First-principles data

Task: estimate the PBEsol ΔSCF on r²SCAN+rVV10 geometries result for a surface Hf atom (bonded to 6 O and H; 0.9 Å below the adsorbate-free surface's top heavy atom; one of 2 alike) beside intact adsorbed trisilylamine on clean (-111) face of HfO2 in the monoclinic phase (adsorbate coverage of 0.76 per nm²) (remark: its lab check passed, but had no case like this; at best metastable, as a reacted form is lower; less sure for a transition metal in a compound).
Answer: Hf 4f7/2 relative binding energy (substrate line set to zero) 0.04 eV